DFT results

## SnGeSi7C3 (space group Cm)
r²SCAN-L results
remark: doubtful: it includes the strain energy of another functional's geometry
Ge2Si7C3–Sn2Si7C3 mixing energy (Cm endmembers as reference): 48.39 meV/atom